DFT results

formula & space group & system & method & surface energy [J/m²] \\
\hline
TaZrSb & I4/mmm, #139 & (110) facet, outermost layer half a layer of Ta, subsurface ZrSb & r²SCAN & 1.54 \\
ZrHfSbP & P63mc, #186 & (10-10) facet, outermost layer Sb (out of HfZrSb), subsurface HfZr (out of HfZrSb) and 2 P & r²SCAN & 1.26 \\
calcium pyrovanadate & P-1, #2 & (100) facet, outermost layer O, subsurface O and O & r²SCAN & 0.55 \\
NiTmGe & Pnma, #62 & (100) facet, outermost layer Tm, subsurface NiGe & r²SCAN & 1.71 \\
Zn4P6ON12 & I-43m, #217 & (100) facet, outermost layer half a layer of P, subsurface 2 Zn & r²SCAN & 2.18 \\
Ti4TaC5 & I4/m & (110) surface, ending in TiC over TiC and TaC & r²SCAN & 2.65 \\
luzonite AlGa3As4 & - & (100) facet, outermost layer half a layer of Ga, subsurface 2 As & r²SCAN & 0.96 \\
nickel pyrovanadate & P21/c, #14 & (010) facet, outermost layer O (out of Ni2O5), subsurface V, O, Ni2O4 (out of Ni2O5) and O & r2SCAN+U & 0.72 \\
Ni2NdAs2 & I4/mmm, #139 & (001) facet, outermost layer half a layer of Nd, subsurface As & r²SCAN & 1.07 \\
BiAsSe & Pnma, #62 & (001) facet, outermost layer Se, subsurface Bi and As & r2SCAN+rVV10 & 0.56 \\
Yb2O2CN2 & P-3m1, #164 & (10-10) facet, outermost layer half a layer of CN2, subsurface YbO & r²SCAN & 1.16 \\
Zn3Tb & Pnma, #62 & (101) facet, outermost layer TbZn, subsurface Zn & r²SCAN & 1.42 \\
In5Ti2 & P4/mbm, #127 & (110) facet, outermost layer TiIn2, subsurface 2 In & r²SCAN & 1.09 \\
TaVO5 & Pnma & (101) surface, ending in O over 2 O and V & r²SCAN & 0.99 \\
MgMo2O5 & Cmcm & (110) surface, ending in 2 O over O & r2SCAN+U & 0.82 \\
Mn2Sr3O8 & R-3m, #166 & (01-12) facet, outermost layer O, subsurface Sr, O and Mn & r2SCAN+U & 0.77 \\